When rhombohedral V8NbTaHf2 in R3m is calculated with PET-MAD-S 1.6 (machine-learned potential), the formation energy from the elements is -0.01 eV per atom.
When L10 GaMn(110) surface in P4/mmm (7.7-Å-thick slab) is calculated with GGA-PBE, the average nearest-neighbor distance ⟨dNN⟩ is 2.628 Å, the film thickness t from the outermost nuclear positions is 6.093 Å and the shortest interatomic distance is 2.604 Å.
We ran DFT-LDA on a (100) thin film of Sr4As2O (thickness: approx. 7 Å, indexing: ordered cell) and found that its electron work function is 3.17 eV.
We ran WC on tetragonal HfCo2Si2(100) surface in I4/mmm (3.7-Å-thick slab) and found that its electron work function is 4.54 eV.
We ran PBE+D3(BJ) on tetragonal Ga3N2As(100) surface in I-4m2 (5.3-Å-thick slab) and found that its DOS within ~0.2 eV of EF is 0.147 states/eV per atom.
We ran GGA-PBEsol on cubic MnSe2(001) surface in Pa-3 (5.8-Å-thick slab) (remark: not the ground state; doubtful) and found that its electron work function is 4.58 eV.
When the (111) face of awaruite (FeNi3) (4.1-Å-thick slab) is calculated with GGA-PBE, the net magnetization is 1.21 μB per atom.
We ran r2SCAN+D3(BJ) on a N(O) center in a sheet of SnO (1 out of 18) and found that its electron work function is 5.20 eV.
When an Ag(Sn) center (site 2 of 2) in a sheet of Sn3CdO4 (8.33% Ag doping) is calculated with PBE+D3, the DOS within ~0.4 eV of EF is 0.170 states/eV per atom.
When tetragonal ordered Zr0.5Ti0.5O2(100) surface in I-4m2 (7.8-Å-thick slab) is calculated with DFT-LDA (remark: doubtful: it includes the strain energy of another functional's geometry), the γ_surf is 0.88 J/m2.
We ran PBE+D3(BJ) on the (11-20) surface of AgAl in P-6m2 (8.9 Å film) and found that its electron work function is 4.08 eV.
When rhombohedral Ga2In3P2As3(11-20) surface in R3m (6.2-Å-thick slab) is calculated with r²SCAN, the electron affinity (EA) is 4.57 eV.
When a neutral As(In) center (site 2 of 2) in rhombohedral ordered In0.5Ga0.5As in R3m (pure-element reservoirs, 32-atom supercell) is calculated with PW91 (remark: doubtful: it includes the strain energy of another functional's geometry), the E_f is 1.38 eV.
We ran GGA-PBEsol on a neutral P interstitial in GaAlPAs in R3m (28-atom cell, from the pure elements) and found that its E_f is 2.79 eV.
We ran GGA-PBEsol on the (010) surface of ScNbSiGe in Pmc21 (15.5 Å film) and found that its γ_surf is 2.35 J/m2.
When rhombohedral ordered Mg0.75Zn0.25O(11-20) surface in R-3m (7.5-Å-thick slab) is calculated with DFT-LDA (remark: doubtful: it includes the strain energy of another functional's geometry), the γ_surf is 2.37 J/m2.
When monoclinic ordered Hf0.5Zr0.5O2(010) surface in Pc (10.1-Å-thick slab) is calculated with HSE06@PBE, the calculated band gap Eg is 5.23 eV.
When a Sn(Si) center in alpha-hexacelsian (Al2BaSi2O8) (1 out of 6) is calculated with GGA-PBEsol, the cell parameter a is 5.355 Å, the length of lattice vector c is 7.910 Å, the ⟨dNN⟩ (dopant site, 4-fold coordination) is 1.930 Å and the relative change in volume per atom is 2.870 %.
When a Ge(Si) center (site 2 of 2) in Si-XII (1 out of 32) is calculated with GGA-PBEsol (remark: doubtful), the ΔE_sub is 0.16 eV.
We ran GGA-PBE on orthorhombic Cu2CoTi(110) surface in Pmmm (4.3-Å-thick slab) (remark: doubtful) and found that its γ_surf is 1.62 J/m2.
We ran r²SCAN on rhombohedral FeBi2ScO6 in R3 (remark: not the ground state) and found that its C44 is 34.32 GPa, its maximum site-projected spin moment is 3.869 μB, its Poisson's ratio (Hill) is 0.323, its polycrystalline longitudinal sound velocity is 4.374 km s⁻¹, its transverse wave speed cT in a polycrystalline solid is 2.235 km s⁻¹ and its elastic-constant Debye temperature TD is 315.7 K.
When a neutral N vacancy (site 2 of 2) in β-Si3N4 in P63/m (28-atom cell, Si-rich) is calculated with PET-OMat-S+D3(BJ) (machine-learned potential), the E_f is 2.98 eV.
When a neutral C vacancy in Nb2CN in R-3m (28-atom cell) is calculated with GGA-PBEsol, the mean outward displacement of first-shell atoms from the defect site is 0.011 Å and the maximum change in position of a host atom is 0.045 Å.
We ran DFT-LDA on a freestanding sheet of α-GeS (3 layers thick) (remark: doubtful) and found that its energy of cleavage is 0.52 J/m2.